[PET-OMat-S (machine-learned potential)] Ge₂BiSbS₅ (Cm, monoclinic): lowest optical phonon at the zone centre (negative if imaginary) = -110.8 cm⁻¹
[GGA-PBE] ZrS₂, nanosheet: lowest optical phonon at the zone centre (negative if imaginary) = 144.8 cm⁻¹
[CHGNet 0.3.0 (machine-learned potential)] MgTiO3 (Imma): lowest optical phonon at the zone centre (negative if imaginary) = -209.4 cm⁻¹
[PBE+D3(BJ)] InBNP (P3m1, trigonal): lowest optical phonon at the zone centre (negative if imaginary) = 33.75 cm⁻¹